{"formula": "ordered Sn0.25Si0.5Ge0.25O2", "sg": "C2, monoclinic", "xc": "PBEsol", "density [g/cm³]": 3.385, "mean nearest-neighbor separation [Å]": 1.668, "lattice parameter a [Å]": 7.137, "lattice parameter b [Å]": 7.121, "c-axis length [Å]": 7.250, "interaxial angle β in the conventional cell [deg]": 90.00}
{"formula": "Ti2VMoSi8", "sg": "C222, orthorhombic", "xc": "r2SCAN", "density [g/cm³]": 4.814, "mean nearest-neighbor separation [Å]": 2.492, "lattice parameter a [Å]": 8.158, "lattice parameter b [Å]": 8.478, "c-axis length [Å]": 4.661, "mean Mo–neighbor distance (10 nearest neighbors) [Å]": 2.660}